First-principles data

Ni by DFT (PBEsol) → DOS(EF) 1.611 states/eV per atom, mean carrier speed at the Fermi energy 3.047 10⁵ m/s, spin polarisation near the Fermi level -79.24 %, G_VRH 109.9 GPa, E_Hill 284.0 GPa, elastic tensor component C11 317.5 GPa; vs measured: shear modulus 75 GPa (fcc), Young's modulus 205 GPa (fcc, 288 K), C11 247 GPa (fcc)
RuNiGe2 (#4) by DFT (r2SCAN) → DOS(EF) 0.131 states/eV per atom
HgPb2Sn (#8), under 4.5 GPa by LDA (VWN) → DOS(EF) 0.466 states/eV per atom, mean carrier speed at the Fermi energy 10.90 10⁵ m/s
TiMoS4 (#187), under 2 GPa by DFT (LDA) → DOS(EF) 0.300 states/eV per atom
ordered W0.5Mo0.5 (#65), +1% biaxial strain parallel to (100) by DFT (PBE) → DOS(EF) 0.522 states/eV per atom, mean carrier speed at the Fermi energy 7.745 10⁵ m/s, E_strain 5.353 meV per atom, mean biaxial stress (tension positive) 5.443 GPa
Ba2TiNbTe6 (#164) by DFT (LDA) (remark: doubtful) → DOS(EF) 0.447 states/eV per atom
TaTiC2 (#187), under 3 GPa by DFT (r2SCAN) → DOS(EF) 0.441 states/eV per atom, mean carrier speed at the Fermi energy 5.258 10⁵ m/s
PrN (Fm-3m) by DFT (r2SCAN) (remark: doubtful: the cell isn't fully relaxed) → DOS(EF) 4.616 states/eV per atom, mean carrier speed at the Fermi energy 0.395 10⁵ m/s, spin polarisation near the Fermi level 97.97 %, maximum spin magnetic moment on a single atom 1.786 Bohr magnetons
Fe3Rh4In (#47) by DFT (LDA) → DOS(EF) 1.090 states/eV per atom, spin polarisation near the Fermi level -77.51 %, maximum spin magnetic moment on a single atom 3.046 Bohr magnetons
RbYCr2O6 (#123) by RPBE → DOS(EF) 0.322 states/eV per atom, spin polarisation near the Fermi level 100 %, maximum spin magnetic moment on a single atom 1.909 Bohr magnetons
layered LiNiO2 (#166), lattice parameters set to LiMoO2 values by DFT (PBEsol) → DOS(EF) 0.512 states/eV per atom, mean carrier speed at the Fermi energy 2.069 10⁵ m/s, spin polarisation near the Fermi level 100 %, maximum spin magnetic moment on a single atom 0.743 Bohr magnetons
MgNi2In (#225), lattice parameters set to MgAg2In values by DFT (PBEsol) → DOS(EF) 0.788 states/eV per atom, mean carrier speed at the Fermi energy 4.898 10⁵ m/s
PtNiSi2 (Pmc21) by RPBE → DOS(EF) 0.240 states/eV per atom
NbMo (#65) by PW91 → DOS(EF) 0.606 states/eV per atom, mean carrier speed at the Fermi energy 7.880 10⁵ m/s
Ag by rVV10 → DOS(EF) 0.282 states/eV per atom, mean carrier speed at the Fermi energy 13.86 10⁵ m/s, G_VRH 26.51 GPa, E_Hill 72.63 GPa, elastic tensor component C11 111.6 GPa, elastic tensor component C12 83.63 GPa; vs measured: shear modulus 29 GPa (polycrystal, cast block, average over directions, torsion), Young's modulus 76 GPa (fcc, 293 K), C11 124 GPa (single crystal, 300 K), C12 89.4 GPa (single crystal)
ZnCuO2 (#123) by PW91 → DOS(EF) 0.365 states/eV per atom, mean carrier speed at the Fermi energy 4.677 10⁵ m/s
Rb2MoPAs (Immm) by WC → DOS(EF) 0.903 states/eV per atom
WMn (#65), strained +3.38% in shear between [100] and [001] by DFT (LDA) → DOS(EF) 0.909 states/eV per atom, mean carrier speed at the Fermi energy 4.376 10⁵ m/s, spin polarisation near the Fermi level 39.06 %, maximum spin magnetic moment on a single atom 1.286 Bohr magnetons, E_strain 6.840 meV per atom, shear stress σs 4.861 GPa
rock-salt HfN (Fm-3m) by DFT (PBEsol) → DOS(EF) 0.305 states/eV per atom, mean carrier speed at the Fermi energy 10.97 10⁵ m/s
TaNbC (P3m1) by DFT (LDA) → DOS(EF) 0.288 states/eV per atom
HfTi3N4 (P4/mmm) by DFT (PBE) → DOS(EF) 0.436 states/eV per atom
TiTa (Cmmm), +1% biaxial strain in the (010) plane, other dimensions held by DFT (r2SCAN) → DOS(EF) 1.739 states/eV per atom, mean carrier speed at the Fermi energy 3.511 10⁵ m/s, E_strain 3.485 meV per atom, mean biaxial stress (tension positive) 3.173 GPa
MgCoNi2C (P4/mmm), +4.5% shear strain between [100] and [001] by DFT (LDA) → DOS(EF) 0.729 states/eV per atom, E_strain 5.408 meV per atom, shear stress σs 3.590 GPa
Al2NAs (P3m1), on the lattice of Al2NP by PBE+D3(BJ) → DOS(EF) 0.108 states/eV per atom
TiP (#194) by DFT (PBE) → DOS(EF) 0.842 states/eV per atom, spin polarisation near the Fermi level 16.67 %, maximum spin magnetic moment on a single atom 0.337 Bohr magnetons
ordered AuBr0.5I0.5 (#38), -1% biaxial strain parallel to (010) by PBE+D3 → DOS(EF) 0.085 states/eV per atom
YHfZr3AlN2 (#156), under 15 GPa by DFT (PBEsol) → DOS(EF) 0.523 states/eV per atom
Pb2HgH6 (#139) by DFT (PBEsol) → DOS(EF) 0.205 states/eV per atom
cubic perovskite SrNbO3 (Pm-3m), -2.4% biaxial strain in the (001) plane by DFT (PBE) (remark: doubtful: the k-mesh, or the interpolation on it, may be too coarse) → DOS(EF) 0.240 states/eV per atom
MoP (#194) by DFT (r2SCAN) → DOS(EF) 0.428 states/eV per atom, mean carrier speed at the Fermi energy 6.047 10⁵ m/s
Pd2Cu2InGa (#187) by DFT (LDA) → DOS(EF) 0.377 states/eV per atom
In2CO (P3m1) by DFT (r2SCAN) → DOS(EF) 0.181 states/eV per atom, mean carrier speed at the Fermi energy 4.306 10⁵ m/s